Crystal, System, Functional, Normal kinetic energy of OH at 56.94 fs [eV]
"hydroxylated monoclinic HfO2(001), with 7.6 bridging OH per nm²", "recoil ejection of OH from the surface, one run with OH recoiling as a unit at an initial 7.952 eV along the outward normal, bound to the surface by 2 O–Hf bonds, its O starting 0.51 Å below the uppermost atom, 1.06 nm² supercell at 0 K", r2SCAN molecular dynamics, 1.64